Computed values

When Mg6In2Ga [P-62m] is calculated with DFT (r2SCAN), the unscreened free-electron (Drude) plasma energy is 5.40 eV, the minimum principal-axis bare plasma energy ħω_p,min is 3.93 eV, the lowest-energy plasmon is 11.77 eV, the plasmonic quality factor −ε1/ε2 at 633 nm is 0.61, the solar-weighted absorptance of an optically thick sample is 25 % and the T_vis of a 10 nm film is 9 %.
We ran DFT (r2SCAN) on CaMg2Au4Zn [R-3m] and found that its unscreened free-electron (Drude) plasma energy is 5.71 eV, its minimum principal-axis bare plasma energy ħω_p,min is 4.73 eV, its plasmonic quality factor −ε1/ε2 at 633 nm is 0.74, its solar-weighted absorptance of an optically thick sample is 26 %, its T_vis of a 10 nm film is 24 % and its hyperbolic bandwidth is 0.00 eV.
When BaMgPd2 [Pmmn] is calculated with DFT (r2SCAN), the unscreened free-electron (Drude) plasma energy is 3.66 eV, the minimum principal-axis bare plasma energy ħω_p,min is 2.10 eV, the lowest-energy plasmon is 6.46 eV, the plasmonic quality factor −ε1/ε2 at 633 nm is 0.29, the solar-weighted absorptance of an optically thick sample is 45 % and the T_vis of a 10 nm film is 41 %.
When TiMnFeSb [F-43m] is calculated with DFT (r2SCAN), the unscreened free-electron (Drude) plasma energy is 3.25 eV, the lowest-energy plasmon is 18.52 eV, the solar-weighted absorptance of an optically thick sample is 46 %, the T_vis of a 10 nm film is 19 % and the interband ε2 averaged over 800–2500 nm is 23.
When Rh5Ir4 [I4/mmm] is calculated with DFT (r2SCAN), the unscreened free-electron (Drude) plasma energy is 7.98 eV, the minimum principal-axis bare plasma energy ħω_p,min is 7.90 eV, the plasmonic quality factor −ε1/ε2 at 633 nm is 0.85, the solar-weighted absorptance of an optically thick sample is 18 %, the T_vis of a 10 nm film is 9 % and the hyperbolic bandwidth is 0.00 eV.
We ran DFT (r2SCAN) on NbNi4Pt [F-43m] and found that its unscreened free-electron (Drude) plasma energy is 3.19 eV, its plasmonic quality factor −ε1/ε2 at 633 nm is 0.09, its solar-weighted absorptance of an optically thick sample is 34 %, its T_vis of a 10 nm film is 14 % and its interband ε2 averaged over 800–2500 nm is 68.
When AuZn2Ga [P21/m] is calculated with DFT (r2SCAN), the unscreened free-electron (Drude) plasma energy is 7.14 eV, the minimum principal-axis bare plasma energy ħω_p,min is 6.55 eV, the lowest-energy plasmon is 12.92 eV, the plasmonic quality factor −ε1/ε2 at 633 nm is 0.53, the solar-weighted absorptance of an optically thick sample is 26 % and the T_vis of a 10 nm film is 15 %.
We ran DFT (r2SCAN) on Sc2NbPd9 [P4/mmm] and found that its unscreened free-electron (Drude) plasma energy is 3.21 eV, its minimum principal-axis bare plasma energy ħω_p,min is 3.02 eV, its lowest-energy plasmon is 9.12 eV, its solar-weighted absorptance of an optically thick sample is 43 %, its T_vis of a 10 nm film is 13 % and its hyperbolic bandwidth is 0.00 eV.